First-principles data

Formula, Symmetry, Case, Theory, Remark, Result
ordered In₀.₂₅Al₀.₇₅P, P4̄3m, "substitutional Bi impurity at the P site, ordered alloy", r2SCAN with HSE06 band edges, -, highest stable charge state 1 e; lowest thermodynamically stable charge state 0.00 e
ordered AlSb₀.₅As₀.₅, P4̄m2, "substitutional H impurity at the Sb site, ordered alloy", DD-RSH-CAM, a charge may not be stable, highest stable charge state 2 e; lowest thermodynamically stable charge state 0.00 e
ordered GeSe₀.₇₅S₀.₂₅, P1̄, "substitutional K impurity at the Ge site, ordered alloy, 2i site coordinated by 1 S and 2 Se, mean distance 2.53 Å", r2SCAN+rVV10 with HSE06 band edges, this method missed its lab check, highest stable charge state 0.00 e; lowest thermodynamically stable charge state -1 e
GaAl3P4, P-43m, "Zn on Al's site, an ordered alloy", DD-RSH-CAM, a further charge may be stable; this method missed its lab check, highest stable charge state 0.00 e; lowest thermodynamically stable charge state -1 e
Ga3AlP4, P-43m, "Ge on P's site, an ordered alloy", HSE06, not checked against measurements, highest stable charge state 1 e; lowest thermodynamically stable charge state -1 e
cristobalite-like germanium diselenide, I4̄2d, substitutional Mn impurity at the Ge site, DD-RSH-CAM, a further charge may be stable; this method missed its lab check, highest stable charge state 1 e; lowest thermodynamically stable charge state -2 e
α-arsenic selenide, -, "substitutional Pd impurity at the As site, 4e Wyckoff site, 3 Se neighbours, mean distance 2.42 Å", HSE06, a further charge may be stable, highest stable charge state 1 e
ordered Mg₀.₁₂₅Zn₀.₈₇₅Se, F4̄3m, "substitutional Sb impurity at the Se site, ordered alloy, 16e Wyckoff site, 4-fold Zn coordination, average bond length 2.47 Å", r2SCAN with HSE06 band edges, this method missed its lab check, highest stable charge state 1 e; lowest thermodynamically stable charge state -1 e
ordered Ga₀.₈₇₅Al₀.₁₂₅As, F4̄3m, "substitutional Si impurity at the Ga site, ordered-alloy cell, site 4a, As coordination number 4, mean interatomic distance to these As atoms 2.46 Å", r2SCAN with HSE06 band edges, this method missed its lab check, highest stable charge state 1 e; lowest thermodynamically stable charge state 0.00 e
B-niobium(V) oxide, C2/c, substitutional Hf impurity at the Nb site, r2SCAN with HSE06 band edges, this method missed its lab check, highest stable charge state 1 e; lowest thermodynamically stable charge state -1 e
zircon-type hafnium orthosilicate, -, Ti interstitial defect, DD-RSH-CAM, a lower state may be missing; a further charge may be stable; this method missed its lab check, highest stable charge state 4 e
Zn4SeS3, P-43m, "N on Se's site, an ordered alloy", HSE06, a lower state may be missing; a charge may not be stable; a further charge may be stable; not checked against measurements, highest stable charge state 1 e